DFT results

- Ba2CuZnO4 [P4/mmm, tetragonal]: r2SCAN meta-GGA average DOS within approximately ±0.4 eV of the Fermi level 0.095 states/eV per atom
- NbSn3S8, two-dimensional structure: GGA-PBEsol average DOS within approximately ±0.4 eV of the Fermi level 0.213 states/eV per atom